HISS predicts that Mo substituting for Ta in Ta2V3Ni (space group R-3m) (1 in 8) has a density of states within about 0.4 eV of the Fermi level of 0.748 states/eV per atom.
hybrid DFT (HSE06) gives Ba4ScPb3O12 (space group Im-3m, No. 229) a density of states within about 0.4 eV of the Fermi level of 0.483 states/eV per atom.
HSEsol gives Hf2ZrC3 (space group C2/m) a density of states within about 0.4 eV of the Fermi level of 0.105 states/eV per atom.
MVS predicts that the point defect Sn_Co (6-fold site) in Ti4Co7Ge6 (space group Im-3m, No. 229) (1 in 14) has a density of states within about 0.4 eV of the Fermi level of 0.728 states/eV per atom, a spin polarisation near the Fermi level of -15.32 % and a largest spin moment on one atom of 1.243 μB.